Task: estimate the PET-OMat-S (machine-learned potential) result for substitutional Si on the In site (next to 4 P) in In₄NP₃ in #38 (1 in 16).
Answer: ΔE_sub -0.9 eV